DFT results

ordered Cd0.6Hg0.4Te (Cm)
functional: hybrid DFT (HSE06)
lattice constant a: 8.037 Å
lattice constant b: 23.20 Å
lattice constant c: 4.649 Å

Hf2SnSSe5 (P3m1)
functional: r2SCAN+D3(BJ)
lattice constant a: 3.754 Å
lattice constant c: 18.53 Å

NiSbTe (P213)
functional: DFT (r2SCAN)
lattice constant a: 6.343 Å
density: 8.020 g/cm³
mean distance to the nearest neighbour: 2.616 Å
shortest distance between two atoms: 2.612 Å

La2InGe2 (P4/mbm), substitutional Pb on the In site (Pb_In), 1 in 6
functional: DFT (r2SCAN)
lattice constant a: 7.731 Å
lattice constant c: 4.454 Å
mean distance from the doped site to its 4 nearest neighbours: 3.149 Å
change in volume per atom: 0.512 %

MnAl2Ge (Cmcm)
functional: DFT (PBEsol)
lattice constant a: 3.817 Å
lattice constant b: 7.643 Å
lattice constant c: 7.871 Å
density: 5.251 g/cm³
mean distance to the nearest neighbour: 2.476 Å
shortest distance between two atoms: 2.385 Å

Co4Ga3Ge (R3), As substituting for Ge, 1 in 4
functional: DFT (r2SCAN)
lattice constant a: 6.549 Å
lattice constant c: 7.870 Å
mean distance from the doped site to its 13 nearest neighbours: 2.648 Å
change in volume per atom: 0.023 %

MgLaPd4In2 (R-3m), Li substituting for Mg, 1 in 4
functional: DFT (r2SCAN)
lattice constant a: 4.549 Å
lattice constant c: 26.01 Å
mean distance from the doped site to its 8 nearest neighbours: 2.731 Å
change in volume per atom: -0.658 %

PdAl2 (Fm-3m), substitutional Sb on the Al site (Sb_Al), 1 in 32
functional: DFT (r2SCAN)
lattice constant a: 5.921 Å
mean distance from the doped site to its 4 nearest neighbours: 2.636 Å
change in volume per atom: 0.954 %

RbInW2O8 (P-3m1), substitutional P on the O site (P_O) (1-fold site), 12.5% P
functional: DFT (r2SCAN)
lattice constant a: 5.926 Å
lattice constant c: 7.606 Å
mean distance from the doped site to its nearest neighbour: 2.293 Å
change in volume per atom: 2.125 %

ScPdSi (Pnma), substitutional Sn on the Si site (Sn_Si), 1 in 8
functional: DFT (r2SCAN)
lattice constant a: 6.619 Å
lattice constant b: 4.148 Å
lattice constant c: 7.425 Å
mean distance from the doped site to its 9 nearest neighbours: 2.841 Å
change in volume per atom: 2.876 %

V3Ru5 (Pbam)
functional: DFT (r2SCAN)
lattice constant a: 5.203 Å
lattice constant b: 10.06 Å
lattice constant c: 4.112 Å
density: 10.15 g/cm³
mean distance to the nearest neighbour: 2.474 Å
shortest distance between two atoms: 2.419 Å

MgZn5S3Te3 (P3m1), Sb substituting for S (site 1 of 3), 1 in 9
functional: DFT (r2SCAN)
lattice constant a: 4.092 Å
lattice constant c: 20.67 Å
mean distance from the doped site to its 4 nearest neighbours: 2.610 Å
change in volume per atom: 1.596 %

RhCu5Al6 (Cmmm)
functional: DFT (r2SCAN)
lattice constant a: 4.192 Å
lattice constant b: 12.59 Å
lattice constant c: 5.891 Å
density: 6.224 g/cm³
mean distance to the nearest neighbour: 2.541 Å
shortest distance between two atoms: 2.531 Å

BaCaSn, (001)-oriented slab, about 10 Å thick
functional: DFT (PBEsol)
lattice constant a: 5.252 Å
lattice constant b: 8.748 Å
mean distance to the nearest neighbour: 3.251 Å
height between the outermost atoms: 8.236 Å

InGa6As7 (I-4m2)
functional: DFT (r2SCAN)
lattice constant a: 4.050 Å
lattice constant c: 40.16 Å

Hf2ZrNbN4 (R-3m), substitutional Pb on the Zr site (Pb_Zr), 1 in 4
functional: DFT (r2SCAN)
lattice constant a: 3.222 Å
lattice constant c: 31.59 Å
mean distance from the doped site to its 6 nearest neighbours: 2.493 Å
change in volume per atom: 2.759 %

HfTiN2O (I4mm), substitutional Zr on the Ti site (Zr_Ti), 1 in 5
functional: DFT (r2SCAN)
lattice constant a: 3.901 Å
lattice constant c: 10.51 Å
change in volume per atom: 2.121 %

BaBr2F8 (I-4), substitutional O on the F site (O_F) (site 2 of 4), 1 in 32
functional: DFT (PBEsol)
lattice constant a: 9.666 Å
lattice constant c: 8.172 Å
mean distance from the doped site to its nearest neighbour: 1.679 Å
change in volume per atom: 0.341 %

Mg2ZnO3 (Cmc21)
functional: hybrid DFT (HSE06)
lattice constant a: 9.799 Å
lattice constant b: 5.655 Å
lattice constant c: 5.144 Å
density: 3.774 g/cm³
mean distance to the nearest neighbour: 1.969 Å
shortest distance between two atoms: 1.964 Å

Fe2Pd5 (C2/c)
functional: DFT (PBEsol)
lattice constant a: 12.05 Å
lattice constant b: 4.641 Å
lattice constant c: 6.993 Å
density: 10.96 g/cm³
mean distance to the nearest neighbour: 2.617 Å
β of the conventional cell: 94.15 °

In2Al2AsSb3 (P1)
functional: hybrid DFT (HSE06)
lattice constant a: 4.399 Å
lattice constant b: 7.639 Å
lattice constant c: 7.651 Å

Sc3SnN2 (P63/mmc), C substituting for N, 1 in 12
functional: DFT (r2SCAN)
lattice constant a: 3.267 Å
lattice constant c: 19.62 Å
mean distance from the doped site to its 6 nearest neighbours: 2.265 Å
change in volume per atom: 0.815 %

chalcostibite CuSbS2 (Pnma), substitutional Ge on the S site (Ge_S) (3-fold site), 1 in 16
functional: DFT (r2SCAN)
lattice constant a: 6.120 Å
lattice constant b: 3.759 Å
lattice constant c: 14.62 Å
mean distance from the doped site to its 3 nearest neighbours: 2.512 Å
change in volume per atom: 0.122 %

Ga4AlBP6 (P3m1)
functional: DFT (r2SCAN)
lattice constant a: 3.762 Å
lattice constant c: 18.51 Å

CrVMoO7 (P-1), Mn substituting for Cr, 1 in 4
functional: hybrid DFT (HSE06)
lattice constant a: 5.508 Å
lattice constant b: 6.705 Å
lattice constant c: 7.827 Å
mean distance from the doped site to its 6 nearest neighbours: 1.998 Å
change in volume per atom: 0.932 %

FeAg3F7 (Cm)
functional: DFT (r2SCAN)
lattice constant a: 7.984 Å
lattice constant b: 7.131 Å
lattice constant c: 6.216 Å

Ga3Al5As7Sb (Cm), substitutional Hg on the Ga site (Hg_Ga) (site 2 of 3), 1 in 6
functional: DFT (r2SCAN)
lattice constant a: 13.57 Å
lattice constant b: 4.025 Å
lattice constant c: 14.19 Å
mean distance from the doped site to its 4 nearest neighbours: 2.616 Å
change in volume per atom: 1.179 %

MgZnSiO4 (Cm)
functional: DFT (r2SCAN)
lattice constant a: 10.16 Å
lattice constant b: 6.000 Å
lattice constant c: 7.034 Å

Mo5Ge3 (C2/c), substitutional Pb on the Mo site (Pb_Mo) (6-fold site), 1 in 20
functional: DFT (r2SCAN)
lattice constant a: 11.12 Å
lattice constant b: 9.853 Å
lattice constant c: 5.171 Å
mean distance from the doped site to its 6 nearest neighbours: 2.784 Å
change in volume per atom: 3.436 %

La2Ir3CoSi4 (P-4m2), Zr substituting for La, 1 in 6
functional: DFT (r2SCAN)
lattice constant a: 4.063 Å
lattice constant c: 10.21 Å
mean distance from the doped site to its 16 nearest neighbours: 3.157 Å
change in volume per atom: -2.569 %

Ba2Sr2Zn (I4/mmm)
functional: DFT (r2SCAN)
lattice constant a: 4.195 Å
lattice constant c: 27.77 Å

HgZnSTe (P3m1)
functional: DFT (r2SCAN)
lattice constant a: 4.243 Å
lattice constant c: 21.04 Å